Computed values

Crystal, Space group, System, Theory, Remark, VBM depth below vacuum [eV]
rhombohedral KNbO₃, "R-3, No. 148", "(11-20) face, 10.9 Å film", DFT-r2SCAN, -, 6.82
VPt3S3Se5, Cm, "sheet, 1 layer", GAM, doubtful, 5.22
monoclinic ordered HfS₀.₂Se₁.₈, "Cm, No. 8", "freestanding sheet, 1 layer", vdW-DF, -, 5.72
fergusonite GdNbO₄, -, "(010) face, 5.5 Å film", HISS, -, 8.73